Simulation summary

formula  space group  functional  optical absorption edge at 1 μm⁻¹ (direct transitions only) [eV]  calculated E_onset − Eg [eV]  optical absorption edge at 10 μm⁻¹ (direct transitions only) [eV]  direct optical absorption coefficient α at λ = 589 nm [per μm]  η_max of an ideal 0.5 μm thick solar cell (direct transitions only) [%]
C4H8CdF4MoN2O4  P3221  r2SCAN+rVV10 shifted to the HSE06 gap  4.70  0.26  5.38  0.00  0.0
CsK3H4  I4/mmm  r2SCAN+rVV10 shifted to the HSE06 gap  3.61  0.09  4.20  0.00  0.8